DFT results

Task: estimate the RPBE ΔSCF on r2SCAN+rVV10 geometries result for a surface Ir atom (bonded to H and 9 Ir, and to Si of the adsorbate; 0.2 Å above the adsorbate-free surface's top heavy atom) beside reacted SiH2 (split into SiH (on Ir) and H (on Ir)) on uncovered (111) face of iridium (surface coverage 0.98 nm⁻²) (remark: its lab check passed, but had no case like this; other products may be lower).
Answer: EB(Ir 4f7/2) (EF = 0, calibrated to one experimental line) 60.72 eV and Ir 4f7/2 CLS relative to the substrate component -0.09 eV